Within G₀W₀@r2SCAN+U, Cu₃HgMnSbO₆ (space group C2, monoclinic) (start: r²SCAN+U) is found to have a conduction-band-edge exchange splitting Δex (G₀W₀/r²SCAN+U) of 0.00 eV and a valence band edge spin splitting (G0W0 on r2SCAN+U) of 0.00 eV.